First-principles data

ωB97M(2)//PBE0-D3(BJ) run on the gas-phase reaction SiPh(OMe)3 + HF → SiPhF(OMe)2 + MeOH (remark: not checked against measurements) finished: reaction enthalpy at 298 K = -36.9 kJ mol⁻¹
CCSD(T)//PBE0-D3(BJ) run on gas-phase reaction ZrCl3(NHtBu) → ZrCl3(NH2) + Me2C=CH2 (remark: not checked against measurements) finished: reaction enthalpy at 298 K = 81.8 kJ mol⁻¹
PBE0-D3(BJ) run on gas-phase reaction Pb(OiPr)2 → Pb(OH)(OiPr) + propene (remark: not checked against measurements) finished: reaction enthalpy at 298 K = 66.9 kJ mol⁻¹, reaction entropy ΔSr (298 K, 1 bar) = 179 J/(mol K)
ωB97M-V//PBE0-D3(BJ) run on the gas-phase reaction SnCl3(OEt) → SnHCl3 + MeCHO (remark: not checked against measurements) finished: reaction enthalpy at 298 K = 80.7 kJ mol⁻¹, Gibbs free energy of reaction at 298 K and 1 bar = 32 kJ mol⁻¹, Gibbs free energy of reaction at 500 K and 1 bar = -4 kJ mol⁻¹, Gibbs free energy of reaction at 700 K and 1 bar = -40 kJ mol⁻¹
ωB97M(2)//PBE0-D3(BJ) run on gas-phase reaction cyclo[CHCHCHCHCHCHCHCH] → cyclo[CCHCHCHCHCHCHCH] + H finished: reaction enthalpy at 298 K = 411.3 kJ mol⁻¹
CCSD(T)//ωB97X-D3(BJ) run on the gas-phase protolysis AlH(CH3)2 + HCl → AlH(CH3)Cl + CH4 finished: enthalpy of reaction at 298 K = -170.2 kJ mol⁻¹
optB88-vdW//PBE0-D3(BJ) run on gas-phase reaction Pt(CH3)2(CO)2 → Pt(CH3)2(CO) + CO (remark: not checked against measurements) finished: reaction enthalpy at 298 K = 138.3 kJ mol⁻¹
r2SCAN-D4//ωB97X-D3(BJ) run on the gas-phase reaction Hf(CH3O)(MeCp)2(CH3) + B(OH)(OSiH3)2 → Hf(OB(OSiH3)2)(MeCp)2(CH3) + CH3OH, second reactant: a molecular model of boron's hydroxyl; surface modeled: silica (remark: not checked against measurements) finished: enthalpy of reaction at 298 K = -21.0 kJ mol⁻¹
optB88-vdW//PBE0-D3(BJ) run on the gas-phase reaction Ta(CH3)3Cl2 → Ta(CH3)2Cl2 + CH3 (remark: not checked against measurements) finished: reaction enthalpy at 298 K = 253.5 kJ mol⁻¹
ωB97M-V//PBE0-D3(BJ) in PySCF run on the gas-phase reaction Al(CH3CH(CH2)CH3)2Cl → AlCl + CH3CH(CH3)CH2CH2CH(CH3)CH3 (remark: not checked against measurements) finished: reaction enthalpy at 298 K = 87.0 kJ mol⁻¹
r2SCAN-D4//PBE0-D3(BJ) run on gas-phase reaction ZnMe(NiPr2) → ZnHMe + iPrN=CMe2 (remark: not checked against measurements) finished: reaction enthalpy at 298 K = 93.9 kJ mol⁻¹
r2SCAN-D4//PBE0-D3(BJ) run on gas-phase reaction Mo(NtBu)2(Me-amd)2 + NH3 → Mo(NtBu)2(NH2)(Me-amd) + HMe-amd, Me-amd: N,N'-dimethylacetamidinato (remark: not checked against measurements) finished: reaction enthalpy at 298 K = 45.4 kJ mol⁻¹
rev-vdW-DF2//PBE0-D3(BJ) run on the gas-phase reaction Ta(CH3O)5 → Ta(CH3O)4 + CH3O (remark: not checked against measurements) finished: reaction enthalpy at 298 K = 415.8 kJ mol⁻¹
CCSD(T)//PBE0-D3(BJ) run on the gas-phase reaction GeH3(OEt) → GeH2 + EtOH (remark: not checked against measurements) finished: reaction enthalpy at 298 K = 171.5 kJ mol⁻¹
CCSD(T)//ωB97X-D3(BJ) run on ligand redistribution WOF4(g) + AlCl3(g) → WOClF3(g) + AlCl2F(g) (remark: not checked against measurements) finished: enthalpy of reaction at 298 K = -2.6 kJ mol⁻¹
r2SCAN-D4//ωB97X-D3(BJ) run on gas-phase protolysis Cu(Me-amd) + HI → CuI + HMe-amd, HMe-amd: N,N'-dimethylacetamidine, Me-amd: N,N'-dimethylacetamidinate (remark: the same calculation in ωB97M-V missed its lab check on transition metals' reaction enthalpies) finished: enthalpy of reaction at 298 K = -109.6 kJ mol⁻¹